Relaxed structures from a DFT study of these cases:
- B in place of one Al atom in the top plane of the Al-terminated NiAl(100) surface
- B in place of one Al atom 2.9 Å below the Al-terminated NiAl(100) surface
- B in place of one Al atom 5.7 Å below the Al-terminated NiAl(100) surface

They can include metastable forms, forms that only their symmetry keeps from distorting, and reference structures, such as a clean host or a free molecule. Many lattices were held, and may come from another functional. Learned potentials proposed many of the starting structures, and made any amorphous part.

A slab (39 Al, 1 B and 32 Ni atoms), relaxed in rev-vdW-DF2 with the first 24 atoms held:
72
Lattice="8.1419 0 0 0 8.1419 0 0 0 25" pbc="T T F"
Al 2.035 0 5.5
Al 6.106 0 5.5
Al 0 2.035 5.5
Al 4.071 2.035 5.5
Al 2.035 4.071 5.5
Al 6.106 4.071 5.5
Al 0 6.106 5.5
Al 4.071 6.106 5.5
Ni 0 0 6.939
Ni 4.071 0 6.939
Ni 2.035 2.035 6.939
Ni 6.106 2.035 6.939
Ni 0 4.071 6.939
Ni 4.071 4.071 6.939
Ni 2.035 6.106 6.939
Ni 6.106 6.106 6.939
Al 2.035 0 8.379
Al 6.106 0 8.379
Al 0 2.035 8.379
Al 4.071 2.035 8.379
Al 2.035 4.071 8.379
Al 6.106 4.071 8.379
Al 0 6.106 8.379
Al 4.071 6.106 8.379
Ni 0 0.004 9.827
Ni 4.071 0.004 9.842
Ni 2.039 2.035 9.842
Ni 6.103 2.035 9.842
Ni 0 4.067 9.827
Ni 4.071 4.067 9.842
Ni 2.039 6.106 9.827
Ni 6.103 6.106 9.827
Al 0 6.106 11.236
Al 2.037 0.001 11.26
Al 6.106 0.002 11.26
Al 0 2.036 11.256
Al 4.071 2.035 11.275
Al 2.037 4.069 11.26
Al 6.105 4.069 11.261
Al 4.071 6.106 11.255
Ni 0 0.003 12.669
Ni 2.019 2.035 12.691
Ni 6.123 2.036 12.692
Ni 0 4.068 12.669
Ni 4.071 4.087 12.691
Ni 2.039 6.106 12.668
Ni 6.103 6.107 12.668
Ni 4.072 8.125 12.691
Al 0.001 6.107 14.042
Al 4.07 2.034 14.113
Al 2.017 4.089 14.139
Al 6.124 4.09 14.14
Al 2.019 8.123 14.139
Al 6.125 8.124 14.14
Al 0 2.036 14.159
Al 4.071 6.106 14.159
Ni 4.074 0.002 15.573
Ni 2.038 2.034 15.572
Ni 6.101 2.037 15.57
Ni 4.069 4.066 15.571
Ni -0.001 4.191 15.783
Ni 1.921 6.106 15.785
Ni 6.229 6.109 15.785
Ni 0.004 8.025 15.783
B 0.004 6.108 16.288
Al 2.077 0.039 17
Al 6.071 0.042 17
Al -0.001 2.037 16.98
Al 4.07 2.035 16.965
Al 2.074 4.031 17
Al 6.067 4.033 16.999
Al 4.074 6.104 16.98

A slab (39 Al, 1 B and 32 Ni atoms), relaxed in rev-vdW-DF2 with the first 24 atoms held:
72
Lattice="8.1419 0 0 0 8.1419 0 0 0 25" pbc="T T F"
Al 2.035 0 5.5
Al 6.106 0 5.5
Al 0 2.035 5.5
Al 4.071 2.035 5.5
Al 2.035 4.071 5.5
Al 6.106 4.071 5.5
Al 0 6.106 5.5
Al 4.071 6.106 5.5
Ni 0 0 6.939
Ni 4.071 0 6.939
Ni 2.035 2.035 6.939
Ni 6.106 2.035 6.939
Ni 0 4.071 6.939
Ni 4.071 4.071 6.939
Ni 2.035 6.106 6.939
Ni 6.106 6.106 6.939
Al 2.035 0 8.379
Al 6.106 0 8.379
Al 0 2.035 8.379
Al 4.071 2.035 8.379
Al 2.035 4.071 8.379
Al 6.106 4.071 8.379
Al 0 6.106 8.379
Al 4.071 6.106 8.379
Ni 4.073 0.015 9.833
Ni 6.11 2.043 9.811
Ni 2.048 2.066 9.845
Ni 8.134 4.068 9.812
Ni 2.021 6.105 9.833
Ni 8.112 8.13 9.845
Ni 4.096 4.067 9.855
Ni 6.11 6.081 9.855
Al 2.014 0.024 11.212
Al 8.139 2.039 11.214
Al 4.066 6.111 11.246
Al 6.082 0.011 11.263
Al 4.123 2.057 11.278
Al 6.15 4.025 11.321
Al 2.025 4.097 11.263
Al 8.12 6.056 11.277
Ni 4.009 0.023 12.628
Ni 8.102 0.017 12.63
Ni 2.02 2.078 12.631
Ni 2.011 6.17 12.627
Ni 4.092 4.103 12.674
Ni 6.074 6.084 12.673
Ni 6.323 2.002 12.89
Ni 0.034 3.861 12.884
B 0.171 1.87 13.623
Al 2.034 0.002 14.091
Al 3.987 2.039 14.105
Al 2.055 4.262 14.12
Al 4.057 6.12 14.14
Al 8.138 6.192 14.105
Al 5.916 8.119 14.119
Al 6.127 4.054 14.209
Ni 7.975 0.442 15.138
Ni 1.603 2.203 15.142
Ni 4.005 4.026 15.579
Ni 6.153 6.174 15.583
Ni 5.745 2.026 15.749
Ni 0.012 4.438 15.755
Ni 2.116 6.185 15.757
Ni 3.994 8.064 15.755
Al 7.938 2.244 16.697
Al 1.791 0.248 16.808
Al 6.138 0.051 16.965
Al 3.731 2.031 16.977
Al 1.991 4.04 16.966
Al 6.045 4.132 16.962
Al 4.139 6.043 17.038
Al 0.007 6.455 16.978

A slab (39 Al, 1 B and 32 Ni atoms), relaxed in rev-vdW-DF2 with the first 24 atoms held:
72
Lattice="8.1419 0 0 0 8.1419 0 0 0 25" pbc="T T F"
Al 2.035 0 5.5
Al 6.106 0 5.5
Al 0 2.035 5.5
Al 4.071 2.035 5.5
Al 2.035 4.071 5.5
Al 6.106 4.071 5.5
Al 0 6.106 5.5
Al 4.071 6.106 5.5
Ni 0 0 6.939
Ni 4.071 0 6.939
Ni 2.035 2.035 6.939
Ni 6.106 2.035 6.939
Ni 0 4.071 6.939
Ni 4.071 4.071 6.939
Ni 2.035 6.106 6.939
Ni 6.106 6.106 6.939
Al 2.035 0 8.379
Al 6.106 0 8.379
Al 0 2.035 8.379
Al 4.071 2.035 8.379
Al 2.035 4.071 8.379
Al 6.106 4.071 8.379
Al 0 6.106 8.379
Al 4.071 6.106 8.379
Ni 8.131 0.001 9.828
Ni 2.043 2.019 9.841
Ni 6.097 2.032 9.812
Ni 4.083 4.05 9.836
Ni 8.125 4.071 9.834
Ni 2.038 6.11 9.825
Ni 6.102 6.118 9.844
Ni 4.089 0.024 9.868
Al 8.141 2.025 11.225
Al 2.038 4.049 11.224
Al 4.069 6.109 11.24
Al 8.13 6.127 11.238
Al 2.031 0.005 11.258
Al 6.121 0.06 11.307
Al 4.089 2.034 11.309
Al 6.099 4.029 11.279
Ni 0.022 4.108 12.563
Ni 4.037 4.096 12.633
Ni 2.009 6.077 12.643
Ni 0.014 0.004 12.738
Ni 6.096 6.115 12.654
Ni 4.064 8.112 12.666
Ni 1.904 2.031 12.765
Ni 6.53 2.065 13.025
B 0.156 1.51 14.122
Al 4.072 2.071 14.077
Al 2.099 4.104 14.118
Al 5.974 4.14 14.122
Al 4.065 6.114 14.139
Al 2.043 8.034 14.096
Al 6.102 8.112 14.144
Al 8.14 5.972 14.152
Ni 8.067 3.332 14.897
Ni 1.875 1.891 15.4
Ni 4.035 0.083 15.542
Ni 0.015 8.001 15.57
Ni 5.956 1.994 15.667
Ni 2.105 6.112 15.709
Ni 6.108 6.138 15.656
Ni 4.067 4.225 15.823
Al 1.772 3.952 16.801
Al 6.328 4.036 16.843
Al 8.084 1.921 16.916
Al 3.904 2.105 16.91
Al 2.024 0.026 17.014
Al 6.085 0.005 16.999
Al 0.022 5.976 16.97
Al 4.102 6.251 17.078

A slab (39 Al, 1 B and 32 Ni atoms), relaxed in rev-vdW-DF2 with the first 24 atoms held:
72
Lattice="8.1419 0 0 0 8.1419 0 0 0 25" pbc="T T F"
Al 2.035 0 5.5
Al 6.106 0 5.5
Al 0 2.035 5.5
Al 4.071 2.035 5.5
Al 2.035 4.071 5.5
Al 6.106 4.071 5.5
Al 0 6.106 5.5
Al 4.071 6.106 5.5
Ni 0 0 6.939
Ni 4.071 0 6.939
Ni 2.035 2.035 6.939
Ni 6.106 2.035 6.939
Ni 0 4.071 6.939
Ni 4.071 4.071 6.939
Ni 2.035 6.106 6.939
Ni 6.106 6.106 6.939
Al 2.035 0 8.379
Al 6.106 0 8.379
Al 0 2.035 8.379
Al 4.071 2.035 8.379
Al 2.035 4.071 8.379
Al 6.106 4.071 8.379
Al 0 6.106 8.379
Al 4.071 6.106 8.379
Ni 2.036 2.026 9.81
Ni 4.082 4.072 9.811
Ni 8.132 4.072 9.811
Ni 2.036 6.117 9.811
Ni 7.999 -0.001 9.909
Ni 6.105 1.892 9.909
Ni 6.105 6.235 9.894
Ni 4.2 8.141 9.895
B 6.11 0.006 11.211
Al 0.025 2.061 11.216
Al 4.047 2.062 11.216
Al 2.034 4.07 11.223
Al 6.104 4.075 11.22
Al 0.026 6.084 11.217
Al 4.046 6.083 11.217
Al 2.038 8.14 11.219
Ni 4.247 0.005 12.506
Ni 7.991 0.004 12.525
Ni 6.11 1.886 12.524
Ni 6.109 6.287 12.504
Ni 2.036 2.02 12.635
Ni 4.078 4.073 12.638
Ni 8.126 4.073 12.634
Ni 2.035 6.113 12.639
Al 4.095 2.007 14.049
Al 8.12 2.016 14.05
Al 6.103 4.088 14.032
Al 4.105 6.141 14.048
Al 8.109 6.13 14.05
Al 2.048 8.139 14.03
Al 6.109 0.004 14.119
Al 2.028 4.064 14.057
Ni 2.036 2.011 15.506
Ni 4.072 4.075 15.484
Ni 8.118 4.073 15.505
Ni 2.036 6.107 15.481
Ni 4.09 0.003 15.611
Ni 6.105 2.052 15.565
Ni 6.106 6.129 15.616
Ni 0.013 8.141 15.565
Al 6.13 0.028 16.948
Al 0.018 2.054 16.901
Al 4.054 2.068 16.904
Al 2.027 4.064 16.884
Al 6.096 4.078 16.904
Al 0.031 6.09 16.908
Al 4.04 6.082 16.905
Al 2.04 8.13 16.903

A slab (39 Al, 1 B and 32 Ni atoms), relaxed in rev-vdW-DF2 with the first 24 atoms held:
72
Lattice="8.1419 0 0 0 8.1419 0 0 0 25" pbc="T T F"
Al 2.035 0 5.5
Al 6.106 0 5.5
Al 0 2.035 5.5
Al 4.071 2.035 5.5
Al 2.035 4.071 5.5
Al 6.106 4.071 5.5
Al 0 6.106 5.5
Al 4.071 6.106 5.5
Ni 0 0 6.939
Ni 4.071 0 6.939
Ni 2.035 2.035 6.939
Ni 6.106 2.035 6.939
Ni 0 4.071 6.939
Ni 4.071 4.071 6.939
Ni 2.035 6.106 6.939
Ni 6.106 6.106 6.939
Al 2.035 0 8.379
Al 6.106 0 8.379
Al 0 2.035 8.379
Al 4.071 2.035 8.379
Al 2.035 4.071 8.379
Al 6.106 4.071 8.379
Al 0 6.106 8.379
Al 4.071 6.106 8.379
Ni 2.036 2.024 9.811
Ni 4.082 4.07 9.811
Ni 8.131 4.07 9.811
Ni 2.037 6.117 9.811
Ni 4.2 0.001 9.895
Ni 7.998 0.001 9.908
Ni 6.106 1.907 9.895
Ni 6.106 6.25 9.907
Al 2.038 0.002 11.22
Al 0.027 2.059 11.218
Al 4.046 2.06 11.218
Al 2.035 4.072 11.222
Al 6.105 4.07 11.22
Al 0.026 6.082 11.217
Al 4.047 6.08 11.217
B 6.109 8.139 11.203
Ni 6.11 1.86 12.506
Ni 6.111 6.26 12.522
Ni 4.249 8.138 12.506
Ni 7.991 8.139 12.524
Ni 2.036 2.029 12.639
Ni 4.078 4.07 12.638
Ni 8.127 4.071 12.635
Ni 2.037 6.121 12.635
Al 2.048 0.002 14.031
Al 4.105 2.002 14.047
Al 8.111 2.012 14.049
Al 6.104 4.059 14.032
Al 4.099 6.136 14.048
Al 8.12 6.128 14.05
Al 2.03 4.078 14.057
Al 6.109 8.139 14.118
Ni 2.038 2.032 15.483
Ni 4.075 4.068 15.485
Ni 8.12 4.069 15.503
Ni 2.039 6.129 15.502
Ni 0.011 0.002 15.57
Ni 6.106 2.018 15.611
Ni 6.106 6.096 15.574
Ni 4.089 8.141 15.61
Al 2.04 0.01 16.903
Al 0.031 2.054 16.904
Al 4.042 2.062 16.904
Al 2.03 4.077 16.883
Al 6.099 4.066 16.903
Al 0.023 6.087 16.9
Al 4.052 6.076 16.904
Al 6.127 8.122 16.948
